DFT results

perovskite polymorph of BaZrO3, biaxially strained (111) film, ε = +2%, space group R-3c by r2SCAN+rVV10 (remark: not checked against measurements) → strain energy relative to the stress-free cell 56.0 meV per formula unit, mean in-plane stress (positive if tensile) 6.0 GPa
rutile TiO2 with 2 Al for Ti and 1 O vacancy in 16 formula units, lowest arrangement found, (101) film at -1% biaxial strain, space group P1 by DFT (LDA) (remark: not checked against measurements; the rutile cell can't hold a distortion that may lower it; for one orientation of the dopants) → strain energy relative to the stress-free cell 6.6 meV per formula unit, mean in-plane stress (positive if tensile) -3.6 GPa
rock-salt MgO, (111) film at +1% biaxial strain, space group R-3m by DFT (LDA) (remark: not checked against measurements) → strain energy relative to the stress-free cell 4.7 meV per formula unit, mean in-plane stress (positive if tensile) 4.1 GPa
perovskite polymorph of SrTiO3, biaxially strained (111) film, ε = -1%, space group P-1 by DFT (LDA) (remark: not checked against measurements) → strain energy relative to the stress-free cell 12.9 meV per formula unit, mean in-plane stress (positive if tensile) -3.7 GPa
perovskite polymorph of CaHfO3, biaxially strained (110) film, ε = 0%, space group P-1 by DFT (LDA) (remark: not checked against measurements) → strain energy relative to the stress-free cell 11.1 meV per formula unit, mean in-plane stress (positive if tensile) -0.4 GPa
TiO2 (rutile phase, 8-f.u. supercell, 1 Ti replaced with Si), biaxially strained (110) film, ε = 0%, space group C2/m by r2SCAN+rVV10 (remark: not checked against measurements; for one orientation of the dopants) → strain energy relative to the stress-free cell 0.0 meV per formula unit, mean in-plane stress (positive if tensile) 0.0 GPa
Ca-alloyed SrTiO3 perovskite with 4 Ca on the Sr sublattice per 8 formula units, one quasi-random cell, (001) film clamped to the lattice of SrRuO3, space group Pm by r2SCAN+rVV10 (remark: not checked against measurements; the perovskite cell's tilts and polarity may come from its cation order; for one orientation of the dopants) → strain energy relative to the stress-free cell 9.5 meV per formula unit
perovskite SrTiO3 with 1 La for Sr and 1 Al for Ti in 4 formula units, lowest arrangement found, (001) film at +3% biaxial strain, space group P1 by r2SCAN+rVV10 (remark: not checked against measurements; for one orientation of the dopants) → strain energy relative to the stress-free cell 108.9 meV per formula unit, mean in-plane stress (positive if tensile) 8.3 GPa